Computed values

- surface-bound SiH3CH3 on (210)-oriented HfSi (silicon termination, axial lengths b < c < a): rev-vdW-DF2 nearest surface Hf distance from adsorbate Si 2.85 Å, nearest surface Hf distance from adsorbate H 1.98 Å, d(C–H) in the adsorbate 1.10 Å, d(C–Si) in the adsorbate 1.89 Å, longest Si-H bond length in the adsorbate 1.66 Å